Computed values

## CsBe4P3 (P4/mmm), at 8 GPa
PET-OMat-S (machine-learned potential) results
average volume per atom: 15.2 Å3/atom

## Al3 Pt2 Rh1 (P4/mmm)
HSE12 results
density of states within about 0.4 eV of the Fermi energy: 0.258 states/eV per atom

## MnPtCu2 (I4/mmm), +1.5% uniaxial strain along [110]
DFT (PBEsol) results
remark: without LO-TO splitting
highest Γ-point phonon frequency: 245 cm⁻¹

## La2Br4ICl (Amm2), at 4 GPa
DFT (PBEsol) results
low-frequency dielectric constant: 9.8

## Ag1 Li1 O4 Th1 Tl2 (Cm)
PBEsol0+SOC results
theoretical smallest valence-to-conduction band gap at the same k-point: 3.028 eV
GH: 16.11 GPa
Young's modulus (Voigt–Reuss–Hill average): 42.09 GPa
Poisson's ratio (Hill): 0.307
longitudinal sound speed in the polycrystalline material: 2.683 km/s
polycrystalline shear wave velocity: 1.416 km/s

## Ga1 Ge2 In1 O7 (Imma)
DFT (PBEsol) results
bulk elastic modulus: 216 GPa

## Hf1 Ta2 (P-62m)
WC results
density of states within about 0.2 eV of the Fermi energy: 1.482 states/eV per atom

## ordered In0.5Al0.25Ga0.25Se (Cm)
DFT (PBEsol) results
ΔHf: -0.54 eV atom⁻¹

## Cd1 Pt5 (P4/mmm)
OFR2 results
ΔHf: -0.10 eV atom⁻¹

## Li1 Na2 S3 (Cm)
DFT (PBEsol) results
remark: without LO-TO splitting
highest Γ-point phonon frequency: 454 cm⁻¹

## ordered Sc0.5In0.25Al0.25N (R3m), biaxial ε∥ = +2.25%, (0001) plane
PET-OMAD-S (machine-learned potential) results
E_strained − E_unstrained: 14.87 meV per atom
average in-plane stress (σxx + σyy)/2 (tensile > 0): 9.633 GPa

## W2Ru3Ag3 (Amm2)
HSE06 hybrid DFT results
density of states within about 0.2 eV of the Fermi energy: 0.378 states/eV per atom

## CdI2-type hafnium disulfide, under uniaxial strain of +2.4% in the [1-100] direction
r2SCAN+D3(BJ) results
E_strained − E_unstrained: 5.544 meV per atom
σ (uniaxial, tension positive): 3.410 GPa

## La2 Sn1 Y1 (P4/mmm)
HSE12+SOC results
theoretical bandgap energy: 0.00 eV

## Be1 S3 Se2 Zn4 (R3m)
DFT (PBEsol) results
electron band mass: 0.16 m_e

## ordered Cs0.5K0.5LiTe (P4mm)
HSE06 hybrid DFT results
electron band mass: 0.27 m_e

## CuMg2GaS4 (I-4)
PET-OMAD-S (machine-learned potential) results
ΔHf: -1.00 eV atom⁻¹

## Ba2 In1 Sr1 (P4/mmm)
DFT (PBEsol) results
bulk elastic modulus: 14 GPa

## Mo2CoP (Amm2)
DFT (PBEsol) results
volumetric mass density: 8.972 g/cc
mean distance to the closest neighbouring atom: 2.282 Å
lattice constant a: 3.324 Å
length of lattice vector b: 3.508 Å
cell parameter along the c axis: 8.947 Å
mean distance between the Mo site and its first-shell neighbors: 2.649 Å

## Ag2 Au2 O4 Pb1 Sn1 (C2), biaxial ε∥ = +1%, (001) plane
r2SCAN meta-GGA results
remark: without LO-TO splitting
highest Γ-point phonon frequency: 550 cm⁻¹

## ilmenite-type sodium manganese trichloride, biaxially strained by +3% in the (11-20) plane, cell otherwise fixed
HSE06 hybrid DFT results
total magnetic moment per atom: 1.00 μ_B/atom

## Mo1 Nb4 (I4/m), biaxial ε∥ = -0.5%, (001) plane
HSEsol results
average volume per atom: 16.9 Å3/atom

## ordered Zn0.5Hg0.5Te (P3m1)
rev-vdW-DF2 results
theoretical bandgap energy: 0.00 eV

## La2SnSe (P4/mmm)
MACE-MPA-0 (machine-learned potential) results
remark: without LO-TO splitting
highest Γ-point phonon frequency: 133 cm⁻¹